We ran r2SCAN+rVV10 on rhombohedral gadolinium niobium chloride (GdNb6Cl18) [R-3] and found that its saturation magnetization is 0.15 T.

We ran r2SCAN+U on Mg30ZnCrO32 [P4/mmm] and found that its saturation magnetization is 0.078 T.

When Ce2Co15Ga2 [R-3m] is calculated with r2SCAN, the saturation magnetization is 1.04 T and the spin polarisation P(E_F) is -55 %.

When orthorhombic niobium cobalt boride (NbCo4B2) [Cmmm] is calculated with r2SCAN, the saturation magnetization is 0.95 T and the spin polarisation P(E_F) is -27 %.

We ran r2SCAN on orthorhombic Eu2SiN3 [Cmce] and found that its saturation magnetization is 1.81 T and its spin polarisation P(E_F) is 100 %.

When rhombohedral Zr2WMn3 intermetallic [R-3m] is calculated with r2SCAN, the saturation magnetization is 0.48 T and the spin polarisation P(E_F) is -3 %.

When double perovskite Sr2LuIrO6 is calculated with r2SCAN, the saturation magnetization is 0.17 T and the spin polarisation P(E_F) is -100 %.

When Rb2ZnU3S8 [R3m] is calculated with r2SCAN+rVV10, the saturation magnetization is 0.16 T.

We ran r2SCAN+U on triclinic ytterbium cobalt ruthenium oxide (Yb2CoRuO6) [P-1] and found that its saturation magnetization is 0.10 T and its spin polarisation P(E_F) is -100 %.

We ran r2SCAN on rhombohedral Zr3Co7Ni2 intermetallic [R-3m] and found that its saturation magnetization is 0.63 T and its spin polarisation P(E_F) is -10 %.

When orthorhombic silver chromium fluoride (AgCrF4) [Cmmm] is calculated with r2SCAN+U, the saturation magnetization is 0.41 T.

When Y5Cu2In [I4/mcm] is calculated with r2SCAN, the saturation magnetization is 0.10 T and the spin polarisation P(E_F) is 9 %.